Compound & System & Method & Remark & Result \\
\hline
InGaZnO4 (amorphous, initially clean) + 3.4 H(ads) per nm² & 1.16 nm² cell & r2SCAN+rVV10 & a rebuilt layer, which a real surface needn't reach; one patch of a glass that a learned potential made & mean Bader charge before the modification (surface Ga bonded to 1 H of the added atoms) 1.89 e; mean Bader charge after the modification (surface Ga bonded to 1 H of the added atoms) 1.65 e; mean length of the intact back bonds to O before the modification (surface Ga bonded to 1 H of the added atoms) 1.881 Å; mean length of the intact back bonds to O after the modification (surface Ga bonded to 1 H of the added atoms) 1.883 Å \\
amorphous SiO2 with 4.1 OH per nm² & reaction O-H* + RuCp2 → O-Ru(C5H5)* + CpH (RuCp2 = bis(cyclopentadienyl)ruthenium) at a full inhibitor layer of butylphosphonic acid (bound by BuPO3H2 + OH* → PC4H10O3* + H2O; 3.4 per nm²), less one molecule per cell,, 1.45 nm² cell & optB88-vdW//r2SCAN+rVV10 & not checked against measurements; one patch of a glass that a learned potential made; the slab has a lower form & reaction energy (from the separated reactants to the adsorbed products) 0.31 eV \\
monoclinic HfO2 & Mo on the Hf site & DD-RSH-CAM & - & distance from the Mo atom to its nearest neighbour, O (charge +2) 1.81 Å; displacement of the Mo atom from the lattice site (charge +2) 0.06 Å; distance from the Mo atom to its nearest neighbour, O (charge +1) 1.87 Å; displacement of the Mo atom from the lattice site (charge +1) 0.07 Å; distance from the Mo atom to its nearest neighbour, O (charge 0) 2.00 Å; displacement of the Mo atom from the lattice site (charge 0) 0.05 Å \\
O-precovered Ru(0001) (θ = 0.25 ML, hcp hollows, 2×2 structure) & reaction RuCp2 → Ru(C5H5)* + C5H5* (RuCp2 = bis(cyclopentadienyl)ruthenium), 1.01 nm² cell & optB88-vdW//r2SCAN+rVV10 & r2SCAN+rVV10 missed its lab check on barriers; the saddle covers only part of the step & activation barrier (from the adsorbed state) 0.93 eV; transition-state energy (relative to the separated reactants) -0.04 eV \\
dimerized Si(100) (2×1) with a single F chemisorbed on every dimer atom & one impact of a neutral 35 eV Ar atom, incident along the normal, on a line that passes 1.31 Å from Si 2.5 Å below the top and 0.63 Å from Si 3.9 Å below the top, slab at 0 K & r2SCAN meta-GGA & not checked against measurements; one trajectory, not a mean & lasting energy change (of the relaxed slab holding the Ar and whatever left it, at rest, over the untouched slab and the free projectile) 5.97 eV \\